Calculated properties

Within r2SCAN meta-GGA, Mg<sub>2</sub>TiGeO<sub>6</sub> [R3, rhombohedral] is found to have an a of 5.010 Å and a c lattice constant of 13.75 Å. A two-dimensional crystal of Mo<sub>2</sub>SSe<sub>3</sub> [P2/m, monoclinic] (1-layer-thick film) was studied in vdW-DF-cx (remark: doubtful), where its ionization energy equals 5.40 eV. Within optB88-vdW, a neutral F vacancy in KAuF4 [I4/mcm] (24-atom cell) is found to have a total spin moment per cell of 1 μ_B and a highest spin magnetic moment among all atomic sites of 0.515 μ_B. A Nb substitutional on Ta (Nb<sub>Ta</sub>) in TaMoN<sub>2</sub> [P-6m2, hexagonal] (1/9 substitution) was studied in DFT (PBEsol), where its a equals 2.893 Å, its c lattice constant equals 5.686 Å, its mean dopant–neighbour distance over the 6 closest atoms equals 2.210 Å and its change in average atomic volume equals -0.039 %. A two-dimensional crystal of Mo<sub>3</sub>Se<sub>5</sub>S was studied in PW91 (remark: doubtful), where its ionization energy equals 5.72 eV. Within MACE-MPA-0+D3(BJ) (machine-learned potential), SnSiO4 [Pc] is found to have a V/N of 17.2 Å³/atom. Within DFT (PBEsol), RuVO<sub>4</sub> [Cmmm, orthorhombic] is found to have a V/N of 9.9 Å³/atom. titanium monosilicide [Cmmm, orthorhombic] was studied in r2SCAN meta-GGA, where its formation energy per atom equals -0.54 eV per atom. Measurements on TiSi (Pnma) find a formation enthalpy of -39.2 kcal/mol (298 K). A two-dimensional crystal of HfSeS was studied in HSEsol, where its theoretical band gap equals 1.53 eV. Within MACE-MPA-0 (machine-learned potential), the bismuth selenochloride (0 1 0) surface [Pnma, orthorhombic] (d<sub>slab</sub> = 6.2 Å) is found to have a surface energy of 0.40 J m⁻². Within PET-OMat-S (machine-learned potential), the (110) surface of Pd2LiBi [P4/mmm] (4.8 Å film) is found to have a surface energy of 0.37 J m⁻². Within SevenNet-l3i5 (machine-learned potential), a sheet of VSnSe4 [P2/m] (1 layer) (remark: doubtful: it includes the strain energy of another functional's geometry) is found to have a formation energy per atom of -0.45 eV per atom. Neutral Cl on the Ga site (Cl<sub>Ga</sub>) in a sheet of TiGaCl<sub>6</sub> (32 atoms per supercell, pure elements as reference) was studied in MACE-MPA-0+D3(BJ) (machine-learned potential), where its energy of formation equals 2.38 eV. the SrAgSeF (1 0 0) surface [P4/nmm, tetragonal] (d<sub>slab</sub> = 8.4 Å) was studied in DFT (PBEsol) (remark: doubtful: it includes the strain energy of another functional's geometry), where its surface energy equals 0.66 J m⁻². Within DFT (PBE), Si substituting for As in GaAlAsSb [R3m] (under +0.8% of biaxial strain in the (0001) plane (on the ordered crystal's own axes), 1 in 7) is found to have an a of 4.255 Å, a c lattice constant of 20.69 Å, a mean dopant–neighbour distance over the 4 closest atoms of 2.474 Å and a change in average atomic volume of 0.234 %. the PbSnSeTe (11-20) surface [R3m, rhombohedral] (d<sub>slab</sub> = 4.5 Å) was studied in LAK (remark: doubtful: it includes the strain energy of another functional's geometry), where its surface energy equals 0.12 J m⁻². Within PET-OMAD-S (machine-learned potential), Cd substituting for Ga in In2AlGaAsSb3 [Amm2] (1 in 4) is found to have a substitution energy E<sub>sub</sub> of 0.27 eV. A two-dimensional crystal of stannous oxide was studied in PBE+D3(BJ), where its conduction band minimum below the vacuum level equals 2.41 eV. the tetragonal tungsten disilicide (0 0 1) surface [I4/mmm, tetragonal] (d<sub>slab</sub> = 15.6 Å) was studied in revPBE, where its average DOS within approximately ±0.2 eV of the Fermi level equals 0.357 states/eV per atom. Within PBEsol+D3(BJ), InGaAsSb [R3m, rhombohedral] (remark: doubtful: it includes the strain energy of another functional's geometry) is found to have a formation energy per atom of -0.08 eV per atom. Within PBE+D3(BJ), SnSiS2Te2 [Pm] is found to have an average DOS within approximately ±0.2 eV of the Fermi level of 0.362 states/eV per atom. the alpha-HGaO<sub>2</sub> (0 1 0) surface (d<sub>slab</sub> = 7.4 Å) was studied in DFT (PBE), where its theoretical band gap equals 2.60 eV. Experimentally, HGaO2 (α, orthorhombic, Pnma) has an optical gap of 5.27 eV (direct allowed, sol-gel film on quartz annealed at 300 C, UV-VIS absorption). Within PBE+D3(BJ), PdNb<sub>2</sub>S<sub>6</sub> [C2/m, monoclinic] is found to have an a of 11.54 Å, a cell length b of 3.233 Å, a c lattice constant of 9.798 Å, a volumetric mass density of 4.849 g/cm^3, a mean nearest-neighbour (NN) spacing of 2.399 Å and a conventional unit cell angle β of 114.8 deg. the PdCoO<sub>2</sub> delafossite (11-20) surface (d<sub>slab</sub> = 5.7 Å) was studied in MACE-MPA-0 (machine-learned potential), where its surface energy equals 0.87 J m⁻².